Compound, System, Functional, Remark, Result
TaF5 adsorbed on bare anatase TiO2(101), "coverage 0.86 per nm², intact", r²SCAN+rVV10, -, adsorbate net charge from Bader analysis -0.16 e; E_vac(after adsorption) − E_vac(before adsorption) 0.71 eV
atomic O adsorbed on α-cristobalite SiO2(101) with 4.9 NH2 per nm², coverage of 0.61 nm⁻², r²SCAN+rVV10, "the surface is metastable, as it has a lower form; at best metastable, as a reacted form is lower in r2SCAN+rVV10", adsorbate net charge from Bader analysis -0.74 e; E_vac(after adsorption) − E_vac(before adsorption) 0.41 eV; absolute Hirshfeld spin moment of the adsorbate 0.00 μB
CH3CCCCH3 adsorbed on Mo(110), -, rev-vdW-DF2, -, q_ads (Bader) -1.57 e; ΔΦ upon adsorption (1 adsorbate per 1.12 nm²) -0.55 eV; highest harmonic vibrational frequency of the adsorbate 2984 1/cm
CHCHCHCHCCHC on the (111) surface of rhodium, -, rev-vdW-DF2, -, q_ads (Bader) -0.69 e; ΔΦ upon adsorption (1 adsorbate per 1.01 nm²) -0.94 eV; highest harmonic vibrational frequency of the adsorbate 3066 1/cm
"Ti(OiPr)4 adsorbed on TiN(111), with a full layer of NH in the places of the next N", "molecular adsorption, coverage 0.68 nm⁻²", r²SCAN+rVV10, an idealized termination, adsorbate net charge from Bader analysis -0.02 e; ΔΦ_ads -0.25 eV
"AlMe2Cl adsorbed on diamond(100)-(2×1), with one H on each dimer atom", "molecular adsorption, coverage 0.99 nm⁻²", r²SCAN+rVV10, -, adsorbate net charge from Bader analysis -0.01 e; E_vac(after adsorption) − E_vac(before adsorption) 0.18 eV
"CF3COOH adsorbed on H-terminated Si(111), with one H on each top Si atom", "molecular adsorption, coverage 0.87 nm⁻²", r²SCAN+rVV10, "at best metastable, as a reacted form is lower in r2SCAN+rVV10", adsorbate net charge from Bader analysis -0.04 e; E_vac(after adsorption) − E_vac(before adsorption) 0.36 eV
"pyridine adsorbed on fluorinated α-Al2O3(0001), with 15.3 bridging F per nm²", "coverage 0.73 per nm², intact", r²SCAN+rVV10, -, adsorbate net charge from Bader analysis 0.03 e; E_vac(after adsorption) − E_vac(before adsorption) -0.07 eV
cyclo[CH2CH2CH2CH2CH2CH] adsorbed on Si-terminated C49-TiSi2(021) (axes a < c < b), -, rev-vdW-DF2, -, q_ads (Bader) -0.65 e; ΔΦ upon adsorption (1 adsorbate per 1.36 nm²) -0.46 eV; highest harmonic vibrational frequency of the adsorbate 2965 1/cm
"CoCp2 adsorbed on bare Si0.5Ge0.5(100), with buckled dimers (p(2×2))", "molecular adsorption, coverage 0.82 nm⁻²", r²SCAN+rVV10, "partly dissociated, with a bond stretched by over 18%; one random arrangement of the alloy", adsorbate net charge from Bader analysis -0.40 e; E_vac(after adsorption) − E_vac(before adsorption) -0.73 eV; absolute Hirshfeld spin moment of the adsorbate 1.02 μB
Ir(cod) adsorbed on Al/Ir-terminated IrAl(110), "cod: 1,5-cyclooctadiene", rev-vdW-DF2, -, q_ads (Bader) -0.63 e; ΔΦ upon adsorption (1 adsorbate per 1.02 nm²) -0.94 eV; highest harmonic vibrational frequency of the adsorbate 3039 1/cm
Ru(cyclo[CH2CHCHCHCHCH])(C6H6) adsorbed on Ru/Si-terminated CsCl-type RuSi(110), -, rev-vdW-DF2, -, q_ads (Bader) -0.75 e; ΔΦ upon adsorption (1 adsorbate per 1.7 nm²) -0.93 eV; highest harmonic vibrational frequency of the adsorbate 3081 1/cm
CH2CHC(O)CHC on the (0001) surface of ruthenium, -, rev-vdW-DF2, -, q_ads (Bader) -1.09 e; ΔΦ upon adsorption (1 adsorbate per 1.02 nm²) -0.51 eV; highest harmonic vibrational frequency of the adsorbate 3059 1/cm
"SOCl2 adsorbed on hydroxylated m-ZrO2(-111), 4.5 bridging OH nm⁻²", "molecular adsorption, coverage 0.75 nm⁻²", r²SCAN+rVV10, "at best metastable, as a reacted form is lower in r2SCAN+rVV10", adsorbate net charge from Bader analysis -0.11 e; E_vac(after adsorption) − E_vac(before adsorption) 0.16 eV
adsorbed SiHCl2 on a NiSi(111) surface terminated by nickel and silicon and already carrying 1.9 acetylacetonate ligands per square nanometer, "1.54 nm² cell, acac: acetylacetonate", rev-vdW-DF2, -, q_ads (Bader) -0.27 e; work-function difference between the surface with and without the adsorbate 0.27 eV; highest harmonic vibrational frequency of the adsorbate 2160 1/cm
iPrOH adsorbed on bare RuAl(110), "molecular adsorption, coverage 1.00 nm⁻²", r²SCAN+rVV10, -, adsorbate net charge from Bader analysis 0.02 e; ΔΦ_ads -1.04 eV